Simulation summary

H/Ru(0001) (1 ML, fcc hollow), surface Ru atom (bonded to 2 H and 9 Ru; level with the adsorbate-free surface's top heavy atom; one of 3 alike) beside reacted Hf(NEtMe)4 (turned into C12H33HfN4 (with H from the slab, with no bond to the surface)), θ = 0.63 nm⁻²
functional: r²SCAN+rVV10
remark: other products may be lower
d_min(Ru–H): 1.88 Å
maximum Ru–H bond length: 1.89 Å
shortest Ru–Ru bond length: 2.60 Å
upper end of the Ru–Ru bond-length range: 2.73 Å